Computed values

## half-Heusler LiGaSi, Zn_Ga, 1 in 16
r2SCAN+D3(BJ) results
calculated maximum gap around the Fermi energy: 0.237 eV
calculated energy gap between occupied and unoccupied states: 0.000 eV